PBEsol gives phosphorus in an interstitial position (P_i) in 4H-SiC (space group P6_3mc, #186) (4H phase, in the +3 charge state) (remark: from a small supercell, whose images affect the defect strongly) a distance from P to C (the 3 nearest C) of 1.83 Å, a distance from P to Si (the 3 nearest Si) of 2.33 Å and a distance from P to Si (the 4th to 6th nearest Si) of 2.38 Å.